Calculated properties

* intermetallic ScZr3Pd12 (P4/mmm): BEEF-vdW density of electronic states g(E) within roughly 0.4 eV on either side of the Fermi level 0.104 states/eV per atom
* Ti3Ag3S8 (R-3m), neutral Xe interstitial, 28-atom cell: hybrid DFT (HSE06) (remark: doubtful: the average over energy may be far from the value at the Fermi level itself, and can even change the other way) density of electronic states g(E) within roughly 0.4 eV on either side of the Fermi level 0.145 states/eV per atom
* barium iron oxide (Ba3Fe2O8) (R-3m): WC (remark: doubtful: the average over energy may be far from the value at the Fermi level itself, and can even change the other way) density of electronic states g(E) within roughly 0.4 eV on either side of the Fermi level 0.617 states/eV per atom
* Ni3Bi2Se2 (I213): OFR2 density of electronic states g(E) within roughly 0.4 eV on either side of the Fermi level 0.356 states/eV per atom
* CaMgCu (P31m), neutral Ca interstitial, 27-atom cell: DFT (r2SCAN) density of electronic states g(E) within roughly 0.4 eV on either side of the Fermi level 0.562 states/eV per atom
* strontium nickel tin germanide (SrNiSn2Ge) (I4mm), v_Sr×, 25-site supercell: hybrid DFT (HSE06) density of electronic states g(E) within roughly 0.4 eV on either side of the Fermi level 0.326 states/eV per atom
* α-WB (I41/amd): DFT-PBEsol density of electronic states g(E) within roughly 0.4 eV on either side of the Fermi level 0.309 states/eV per atom
* intermetallic Pt5Ag6 (C2/m): r2SCAN+SOC density of electronic states g(E) within roughly 0.4 eV on either side of the Fermi level 0.493 states/eV per atom